Computed values

When Fe3CoB2 in Fmm2 (uniaxial [010] strain of +2.4%) is calculated with PBE, the longest distance from Co to its first shell of neighbours is 2.711 Å and the mean transverse strain is -0.568 %.

When CoNiSi2 in Pmn21 (+2% isotropic strain within the (001) plane) is calculated with PBEsol (remark: doubtful), the longest distance from Co to its first shell of neighbours is 2.734 Å.

When RuRhCo2 in Cm (+2% isotropic strain within the (010) plane) is calculated with PBE, the longest distance from Co to its first shell of neighbours is 2.688 Å and the strain normal to the (010) plane is -1.385 %.

We ran PBE on Co3Ni5Si8 in Pm (uniaxial [001] strain of +2%) and found that its longest distance from Co to its first shell of neighbours is 2.767 Å and its mean transverse strain is -0.737 %.

When Ta6MnCoC8 in C2/m (+2% biaxial strain in the (100) plane) is calculated with PBEsol, the longest distance from Co to its first shell of neighbours is 2.067 Å and the strain normal to the (100) plane is -1.759 %.

When Na2CoRuO4 in C2/m (+0.8% isotropic strain within the (100) plane) is calculated with PBE, the longest distance from Co to its first shell of neighbours is 2.157 Å and the strain normal to the (100) plane is -0.580 %.

We ran PBEsol on CoNi3Si8 in Cmmm (uniaxial [010] strain of +3%) and found that its longest distance from Co to its first shell of neighbours is 2.303 Å and its mean transverse strain is -1.088 %.

We ran PBE on W2Co2CS in Pmn21 and found that its longest distance from Co to its first shell of neighbours is 2.083 Å.